DFT results

| crystal | case | method | remark | quadrupole interaction constant C_Q of the ⁷¹Ga nucleus [MHz] |
|---|---|---|---|---|
| reduced-density amorphous InGaZnO4 (ρ = 5.24 g cm⁻³) | Ga atom (bonded to 5 O at 1.84 to 2.33 Å), defect-free, quenched sample 7 | HSE06 on r²SCAN geometries | such values missed their lab check; a learned potential made the glass | 19.6 |